DFT results

Crystal	Space group	System	Functional	Computed VBM–CBM gap [eV]
Nb2Ti2CN3	C2/m	(010)-oriented surface, 6.1 Å slab	HSE06	0.0